First-principles data

We ran GGA-PBEsol on a rutile cell of 16 TiO2 formula units with 2 Ti replaced with Al and 1 O atom removed (lowest-energy arrangement identified, coherent (110) epitaxial film on RuO2, Cm, a ≤ b in the ideal rutile setting, single-domain constant-strain response at 0 K) (remark: the same calculation in r2SCAN+rVV10 missed its lab check; the rutile cell can't hold a distortion that may lower it; for one orientation of the dopants; the cell is polar, so this may be a frozen ferroelectric's response; undoped rutile TiO2 comes out much too soft) and found that its smallest principal static dielectric constant εs,min is 62.8, its middle eigenvalue of ε_static is 67.7 and its static dielectric constant κ along the highest-permittivity principal axis is 81.6. When Sr3Ti2O7:Hf (Ruddlesden-Popper structure, 2 Hf in place of Ti per 2 f.u.) (lowest arrangement found, stress-free, space group Cc, the ideal Ruddlesden-Popper cell's axes a ≤ b, single domain at 0 K and fixed strain) is calculated with DFT-LDA (remark: the same calculation in r2SCAN+rVV10 missed its lab check; the cell is polar, so this may be a frozen ferroelectric's response), the smallest principal static dielectric constant εs,min is 19.3, the middle eigenvalue of ε_static is 60.6 and the static dielectric constant κ along the highest-permittivity principal axis is 63.9. We ran DFT-LDA on rutile TiO2 with 1 Ti replaced by Nd and 1 O by F in a supercell of 8 formula units (lowest in energy of the configurations sampled, zero-stress P1 structure, undistorted rutile axes a ≤ b, monodomain at 0 K with strain held fixed) (remark: the same calculation in r2SCAN+rVV10 missed its lab check; the rutile cell is partly reconstructed; the cell is polar, so this may be a frozen ferroelectric's response; undoped rutile TiO2 comes out much too soft) and found that its smallest principal static dielectric constant εs,min is 14.1, its middle eigenvalue of ε_static is 43.1 and its static dielectric constant κ along the highest-permittivity principal axis is 46.7. When perovskite LaScO3 ((110) film at 0% biaxial strain, space group P-1, pseudocubic axes a ≤ b, single domain at 0 K and fixed strain) is calculated with r2SCAN+rVV10 with PBEsol's Born charges and ε∞ (remark: not checked against measurements), the smallest principal static dielectric constant εs,min is 28.8, the middle eigenvalue of ε_static is 30.0 and the static dielectric constant κ along the highest-permittivity principal axis is 30.9. When a (110) superlattice of perovskite SrTiO3 and BaTiO3 (1 and 3 cation planes in turn, stress-free, space group Pm, pseudocubic axes a ≤ b, single domain at 0 K and fixed strain) is calculated with DFT-LDA (remark: the same calculation in r2SCAN+rVV10 missed its lab check; the cell is polar, so this may be a frozen ferroelectric's response; omits the quantum motion that keeps real SrTiO3 non-polar), the smallest principal static dielectric constant εs,min is 78.8, the middle eigenvalue of ε_static is 141 and the static dielectric constant κ along the highest-permittivity principal axis is 227. We ran DFT-LDA on perovskite-type SrTiO3 in which zirconium replaces 1 of the titanium atoms in 4 formula units (single-domain (001) thin film, 0% in-plane biaxial strain, P1 structure, pseudocubic notation with a ≤ b, 0 K, strain held fixed) (remark: the same calculation in r2SCAN+rVV10 missed its lab check; for one orientation of the dopants; the cell is polar, so this may be a frozen ferroelectric's response; its symmetry isn't settled; omits the quantum motion that keeps real SrTiO3 non-polar) and found that its smallest principal static dielectric constant εs,min is 57.4, its middle eigenvalue of ε_static is 98.1 and its static dielectric constant κ along the highest-permittivity principal axis is 129. When a (110)-stacked superlattice of perovskite-structured SrTiO3 and LaAlO3 (1 and 1 cation planes in turn, stress-free, space group Pmma, pseudocubic axes a ≤ b, single domain at 0 K and fixed strain) is calculated with GGA-PBEsol (remark: the same calculation in r2SCAN+rVV10 missed its lab check; its symmetry isn't settled; omits the quantum motion that keeps real SrTiO3 non-polar), the smallest principal static dielectric constant εs,min is 25.3, the middle eigenvalue of ε_static is 51.9 and the static dielectric constant κ along the highest-permittivity principal axis is 55.9. We ran DFT-LDA on rutile-phase TiO2 ((111) film clamped to the lattice of MoO2, space group C2/c, the ideal rutile cell's axes a ≤ b, single domain at 0 K and fixed strain) (remark: the same calculation in r2SCAN+rVV10 missed its lab check; undoped rutile TiO2 comes out much too soft) and found that its smallest principal static dielectric constant εs,min is 50.3, its middle eigenvalue of ε_static is 77.1 and its static dielectric constant κ along the highest-permittivity principal axis is 149. We ran DFT-LDA on a rutile cell of 8 TiO2 formula units with 4 O replaced with F and 1 Ti atom removed (lowest arrangement found, stress-free, space group C2/m, the ideal rutile cell's axes a ≤ b, single domain at 0 K and fixed strain) (remark: the same calculation in r2SCAN+rVV10 missed its lab check; undoped rutile TiO2 comes out much too soft) and found that its smallest principal static dielectric constant εs,min is 47.8, its middle eigenvalue of ε_static is 57.4 and its static dielectric constant κ along the highest-permittivity principal axis is 88.5. When rutile-phase TiO2 ((110) film at -1% biaxial strain, space group Imma, the ideal rutile cell's axes a ≤ b, single domain at 0 K and fixed strain) is calculated with r2SCAN+rVV10 with PBEsol's Born charges and ε∞ (remark: this method missed its lab check; undoped rutile TiO2 comes out much too soft), the smallest principal static dielectric constant εs,min is 97.7, the middle eigenvalue of ε_static is 213 and the static dielectric constant κ along the highest-permittivity principal axis is 213. When a rutile cell of 16 TiO2 formula units with 2 Ti replaced with Gd and 1 O atom removed (lowest in energy of the configurations sampled, zero-stress P1 structure, undistorted rutile axes a ≤ b, monodomain at 0 K with strain held fixed) is calculated with GGA-PBEsol (remark: the same calculation in r2SCAN+rVV10 missed its lab check; the rutile cell is partly reconstructed; the rutile cell can't hold a distortion that may lower it; the cell is polar, so this may be a frozen ferroelectric's response; undoped rutile TiO2 comes out much too soft), the smallest principal static dielectric constant εs,min is 35.0, the middle eigenvalue of ε_static is 75.4 and the static dielectric constant κ along the highest-permittivity principal axis is 134. We ran DFT-LDA on rutile-phase TiO2 containing 1 Sc and 1 V in place of Ti atoms per 8 formula units (lowest in energy of the configurations sampled, zero-stress P1 structure, undistorted rutile axes a ≤ b, monodomain at 0 K with strain held fixed) (remark: the same calculation in r2SCAN+rVV10 missed its lab check; the cell is polar, so this may be a frozen ferroelectric's response; undoped rutile TiO2 comes out much too soft) and found that its smallest principal static dielectric constant εs,min is 52.0, its middle eigenvalue of ε_static is 65.4 and its static dielectric constant κ along the highest-permittivity principal axis is 79.9.